We ran HSE06 on a Znᵢ center in beta-Si₃N₄ (P6₃/m, No. 176) (charge +2) and found that its Zn–N distance to the 3 nearest N neighbors is 2.19 Å.
We ran r²SCAN on Zn on Al's site in wurtzite AlN (P63mc) (charge -1) and found that its Zn–N distance to the 3 nearest N neighbors is 2.01 Å, its longitudinal force constant ΦL(Zn–N) for the 3 N atoms nearest to Zn is 5.6 eV/Å², its 4th shortest Zn–N interatomic distance is 2.03 Å and its bond-stretching force constant k between Zn and its 4th closest N atom is 4.6 eV/Å².
When a Zn_Ga center in wurtzite GaN (P6₃mc, No. 186) (charge -1) is calculated with r²SCAN, the Zn–N distance to the 3 nearest N neighbors is 2.02 Å, the longitudinal force constant ΦL(Zn–N) for the 3 N atoms nearest to Zn is 5.3 eV/Å², the 4th shortest Zn–N interatomic distance is 2.02 Å and the bond-stretching force constant k between Zn and its 4th closest N atom is 4.9 eV/Å².